Computed values

crystal  symmetry  system  theory  remark  result
InGa2Sb3  Cc  Sb-on-In antisite defect  r2SCAN+rVV10 with HSE06 band edges  further charges may be stable  spectral width of the emission at T = 300 K (e⁻ capture, initial q = +2) 0.20 eV
ZrO2 (zirconium oxide)  P42/nmc  Be-on-Zr substitution, in the growth that favours it most  r2SCAN with HSE06 band edges  further charges may be stable  defect formation energy at mid-gap 1.83 eV
CeCr4Al8  I4/mmm  (110) surface, a half-occupied layer of Cr termination above 2 Al  DFT (r2SCAN)  -  electron work function 4.25 eV
RbH2PO2  Pnma  (100) surface, ending in H over RbPO2  DFT (r2SCAN)  -  average surface stress (fxx + fyy)/2 (positive in tension) 0.0 N/m
Zn3P2S8  P-4n2  interstitial H  r2SCAN with HSE06 band edges  -  (+/-) level relative to the valence band maximum 1.96 eV; (+/-) level's depth below the conduction band minimum 1.49 eV
Y4Si2O7S3  I41/amd  Cr on Y's site, site 16g at 0.17 0.42 0.88  r2SCAN with HSE06 band edges  -  N_unpaired (q = +1) 2; N_unpaired (q = 0) 3; N_unpaired (q = -1) 4; N_unpaired (q = -2) 5
HfZrO4 (hafnium zirconate)  I41md  (110) surface, 2 O termination above HfZr, from the bulk band edges  hybrid DFT (HSE06)  -  EA 3.17 eV
15R-carborundum  -  vacant C site, site 3a at 0 0 0.32, in the growth that favours it most  r2SCAN with HSE06 band edges  -  defect formation energy at mid-gap 3.58 eV
Ba2MgBi2  Cmc21  vanadium-on-Mg substitution  r2SCAN+rVV10 with HSE06 band edges  -  N_unpaired (q = +1) 2; N_unpaired (q = 0) 3; N_unpaired (q = -1) 4
AlN  P63mc  O migration by the interstitial mechanism, wurtzite, charge -2  DFT (r2SCAN)  -  migration energy for two-dimensional diffusion in the (0 0 1) plane 1.18 eV; upper-bound migration barrier for 3D percolation 1.46 eV
delta-tungstic oxide  -  N-on-O substitution, site 2i at 0.22 0.03 1.01  r2SCAN with HSE06 band edges  -  (+/-) level relative to the valence band maximum 1.58 eV; (+/-) level's depth below the conduction band minimum 1.39 eV
In7GaP8  F-43m  (110) surface, In3GaP4 termination above P, from the bulk band edges  r2SCAN+rVV10  -  EA 4.43 eV